cyclo[CH(O)CHCHCHCHCH]_ad → CHCHCHCHCHCHO_ad on the (111) surface of Rh
functional: harmonic transition-state theory on optB88-vdW//rev-vdW-DF2
remark: the same calculation in rev-vdW-DF2 missed its lab check on barriers
log10 of the forward rate constant in s⁻¹ (200 °C): 4.3
log10 of the forward rate constant in s⁻¹ (300 °C): 5.9
log10 of the forward rate constant in s⁻¹ (400 °C): 7.1
log10 of the backward rate constant in s⁻¹ (300 °C): 5.0

reaction Ru(CH3NC(CH3)NCH2)(Me-amd)(CO)2* → Ru(Me-amd)(CO)2* + CH3NC(CH3)NCH2* on Ru(10-11), Me-amd: N,N'-dimethylacetamidinate
functional: harmonic transition-state theory on RPBE//rev-vdW-DF2
log10 of the forward rate constant in s⁻¹ (200 °C): 13.0
log10 of the forward rate constant in s⁻¹ (300 °C): 13.1
log10 of the forward rate constant in s⁻¹ (400 °C): 13.1
log10 of the backward rate constant in s⁻¹ (300 °C, per site at unit coverages): -3.4

surface reaction MoO(CH₂CHCHCH₂)_ads → Mo(CH₂CHCHCH₂)_ads + O_ads on single-crystal Mo(110)
functional: harmonic transition-state theory on optB88-vdW//rev-vdW-DF2
remark: the same calculation in rev-vdW-DF2 missed its lab check on barriers; close to its periodic image, so may depend on the cell's size; no saddle was found on the path
log10 of the forward rate constant in s⁻¹ (200 °C): 6.5
log10 of the forward rate constant in s⁻¹ (300 °C): 7.9
log10 of the forward rate constant in s⁻¹ (400 °C): 8.9

reaction Al(N(CH3)2)3* + Co(tmeda)Cl2* → Al(N(CH3)2)3Cl* + Co(tmeda)Cl* on Al/Co-terminated CoAl(110), tmeda: tetramethylethylenediamine
functional: harmonic transition-state theory on optB88-vdW//rev-vdW-DF2
remark: the same calculation in rev-vdW-DF2 missed its lab check on barriers; close to its periodic image, so may depend on the cell's size; the barrier may be far too high, as the path may not begin at the reactant's lowest pose; no saddle, as the path falls straight to the products
log10 of the forward rate constant in s⁻¹ (200 °C, per site at unit coverages): 1.0
log10 of the forward rate constant in s⁻¹ (300 °C, per site at unit coverages): 2.7
log10 of the forward rate constant in s⁻¹ (400 °C, per site at unit coverages): 3.9
log10 of the backward rate constant in s⁻¹ (300 °C, per site at unit coverages): 2.1